DFT results

With DFT-r2SCAN, we obtain for Hg_{Ga} in IGZO in P2/m (Ga and Zn ordered in rows, charge -1) a q_Bader(O) for one atom 2.2 Å from the defect center of -1.21 e, an O Bader charge averaged over 3 atoms located 2.3 Å from the center of the defect of -1.24 e, a q_Bader(O) for one atom 2.4 Å from the defect center of -1.27 e, a q_Bader(Ga) for one atom 3.2 Å from the defect center of 1.93 e, a Zn Bader charge averaged over 2 atoms located 3.2 Å from the center of the defect of 1.35 e and a q_Bader(Zn) for one atom 3.3 Å from the defect center of 1.32 e.

With PBE0-D3(BJ)/SMD//B3LYP-D4, we obtain for the aqueous cleavage of the Al-O bond of [Al(OH)3-OSi(OH)3]⁻ (a cluster model of a silicate of Al) by HF (3 further explicit waters, etchant at 1 mol/L, a path on which the metal first binds the new group) (remark: this method missed its lab check; includes the metal's uptake of water; the metal may hold too few waters; forms with a further bridge, which can be much lower, were left out) a Gibbs energy change ΔG for forming the prereaction complex from the separated reactants at 25 °C of -11.7 kJ mol⁻¹, a relative Gibbs energy of TS1 (Al-F formation, 25 °C, separated reactants taken as zero) of 26.2 kJ mol⁻¹, a ΔG of the first intermediate (bond unbroken, new non-aqua ligand on the metal) vs. separated reactants at 25 °C of -43.8 kJ mol⁻¹, a ΔG‡ of TS2 (2 H transfers) measured from the separated reactants at 25 °C of 21.0 kJ mol⁻¹, a relative Gibbs energy ΔG of INT2 (bond uncleaved, incoming non-water group bound to the metal, 25 °C, separated reactants as zero) of 2.5 kJ mol⁻¹ and a Gibbs energy ΔG of the post-reactive complex relative to the reactants at infinite separation (25 °C) of -23.7 kJ mol⁻¹.